When an Al-on-Zn substitution (AlZn) in rhombohedral GaInZnO4 [R3m, No. 160] (ordered approximant, net defect charge +1 e, 1×10²⁶ defects/m³, e-ph scattering omitted) is calculated with HSE06 (partly with r2SCAN force constants) + T-matrix and Boltzmann transport (remark: the same calculation in r2SCAN missed its lab check on dopants that give free carriers; the defect's scattering is probably a little low; the real, disordered material conducts heat much less well), the c-axis lattice thermal conductivity κL at 300 K is 16.7 W m-1 K-1.
We ran PBEsol (partly with r2SCAN force constants) + T-matrix and Boltzmann transport on a Ba substitutional (BaC) in cubic diamond (C) (defects of charge -2, ignoring scattering from mobile carriers) (remark: the same calculation in r2SCAN missed its lab check on dopants that give free carriers; rough, as it's largely extrapolated to long waves; from a small supercell, whose images affect the defect strongly) and found that its kL (300 K, defect conc. 1e21 cm⁻³) is 81.7 W m-1 K-1.
When a La-on-Si substitution (LaSi) in 4H-SiC [P6_3mc, No. 186] (1×10²⁰ neutral defects per cm³ on Si k sites of the 4H polytype, 1 unpaired electron each, orientationally averaged) is calculated with PBEsol (partly with r2SCAN force constants) + T-matrix and Boltzmann transport (remark: the same calculation in r2SCAN missed its lab check; leaves out scattering by the defect's spin or reorientation; from a small supercell, whose images affect the defect strongly; the force constants are rough; sensitive to a small gap between the defect's levels), the lattice thermal conductivity κL at 300 K in the mass-only approximation for defect scattering is 151 W m-1 K-1 and the LTC at 300 K with the defect modelled solely by changes in interatomic force constants is 140 W m-1 K-1.
We ran HSE06 (partly with r2SCAN force constants) + T-matrix and Boltzmann transport on an I substitutional (ISi) in diamond cubic Si [Fd-3m, No. 227] (charge state +2, 1 unpaired electron, free-carrier scattering neglected) (remark: the same calculation in r2SCAN missed its lab check on dopants that give free carriers; leaves out scattering by the defect's spin or reorientation; rough, as it's largely extrapolated to long waves; from a small supercell, whose images affect the defect strongly) and found that its kL (300 K, defect conc. 1e21 cm⁻³) is 17.9 W m-1 K-1.
When Ni on Ga's site in wurtzite GaN [P63mc] (charge -1, 2 unpaired electrons, no free-carrier scattering, averaged over directions) is calculated with r2SCAN + T-matrix and Boltzmann transport (remark: this method missed its lab check on dopants that give free carriers; the defect's scattering is probably a little low; leaves out scattering by the defect's spin or reorientation), the lattice heat conductivity for 1 × 10¹⁷ defects per cubic centimetre at 300 K is 240 W m-1 K-1, the lattice component of the thermal conductivity at 300 K with 1 × 10¹⁸ defects per cm³ is 237 W m-1 K-1, the lattice heat conductivity for 1 × 10¹⁹ defects per cubic centimeter at 300 K is 216 W m-1 K-1, the 300 K lattice thermal conductivity at a defect density of 1E20 cm-3 is 132 W m-1 K-1 and the kL (300 K, defect conc. 1e21 cm⁻³) is 46.1 W m-1 K-1.
When the P interstitial (P_i) in alpha-Al2O3 [R-3c, No. 167] (charge state -1, free-carrier scattering neglected, directionally averaged) is calculated with HSE06 (partly with r2SCAN force constants) + T-matrix and Boltzmann transport (remark: the same calculation in r2SCAN missed its lab check on dopants that give free carriers; the defect's scattering is probably a little low), the lattice heat conductivity for 1 × 10¹⁷ defects per cubic centimetre at 300 K is 37.3 W m-1 K-1, the lattice component of the thermal conductivity at 300 K with 1 × 10¹⁸ defects per cm³ is 37.0 W m-1 K-1, the lattice heat conductivity for 1 × 10¹⁹ defects per cubic centimeter at 300 K is 34.4 W m-1 K-1, the 300 K lattice thermal conductivity at a defect density of 1E20 cm-3 is 23.3 W m-1 K-1 and the kL (300 K, defect conc. 1e21 cm⁻³) is 10.1 W m-1 K-1.
When Pt on Al's site in wurtzite AlN [P63mc] (charge +1, 2 unpaired electrons, no free-carrier scattering, 1e20 defects/cm³, averaged over directions) is calculated with HSE06 (partly with r2SCAN force constants) + T-matrix and Boltzmann transport (remark: the same calculation in r2SCAN missed its lab check on dopants that give free carriers; leaves out scattering by the defect's spin or reorientation), the lattice thermal conductivity κL at 300 K in the mass-only approximation for defect scattering is 119 W m-1 K-1.
When a N-on-Sb substitution (NSb) in cubic AlSb (charge state -1, 1 unpaired electron, free-carrier scattering neglected) is calculated with PBEsol (partly with r2SCAN force constants) + T-matrix and Boltzmann transport (remark: the same calculation in r2SCAN missed its lab check on dopants that give free carriers; the defect's scattering is probably a little low; leaves out scattering by the defect's spin or reorientation), the lattice heat conductivity for 1 × 10¹⁷ defects per cubic centimetre at 300 K is 40.7 W m-1 K-1, the lattice component of the thermal conductivity at 300 K with 1 × 10¹⁸ defects per cm³ is 39.9 W m-1 K-1, the lattice heat conductivity for 1 × 10¹⁹ defects per cubic centimeter at 300 K is 34.5 W m-1 K-1, the 300 K lattice thermal conductivity at a defect density of 1E20 cm-3 is 18.9 W m-1 K-1 and the kL (300 K, defect conc. 1e21 cm⁻³) is 6.84 W m-1 K-1.
We ran PBEsol (partly with r2SCAN force constants) + T-matrix and Boltzmann transport on a Nb-on-Ga substitution (NbGa) in monoclinic Ga2O3 (octahedrally coordinated Ga site, +1 charge state, 1 unpaired electron, free-carrier scattering excluded, defect density 1×10²⁰ /cm³, average over crystal directions) (remark: the same calculation in r2SCAN missed its lab check on dopants that give free carriers; leaves out scattering by the defect's spin or reorientation) and found that its lattice thermal conductivity κL at 300 K in the mass-only approximation for defect scattering is 16.8 W m-1 K-1.
We ran PBEsol (partly with r2SCAN force constants) + T-matrix and Boltzmann transport on a B-on-O substitution (BO) in bixbyite In2O3 [Ia-3, No. 206] (charge state +5, B relaxed off-center, resembling an interstitial–vacancy pair, free-carrier scattering neglected) (remark: the same calculation in r2SCAN missed its lab check on dopants that give free carriers; the defect's scattering is probably a little low; rough, as it's largely extrapolated to long waves) and found that its kL (300 K, defect conc. 1e21 cm⁻³) is 3.94 W m-1 K-1.
We ran HSE06 (partly with r2SCAN force constants) + T-matrix and Boltzmann transport on a Sn-on-Zn substitution (SnZn) in zinc blende ZnTe (neutral charge state, relaxed off-site Sn, interstitial-vacancy-like configuration) (remark: the same calculation in r2SCAN missed its lab check) and found that its lattice heat conductivity for 1 × 10¹⁷ defects per cubic centimetre at 300 K is 17.9 W m-1 K-1, its lattice component of the thermal conductivity at 300 K with 1 × 10¹⁸ defects per cm³ is 17.6 W m-1 K-1, its lattice heat conductivity for 1 × 10¹⁹ defects per cubic centimeter at 300 K is 15.0 W m-1 K-1, its 300 K lattice thermal conductivity at a defect density of 1E20 cm-3 is 8.02 W m-1 K-1 and its kL (300 K, defect conc. 1e21 cm⁻³) is 2.91 W m-1 K-1.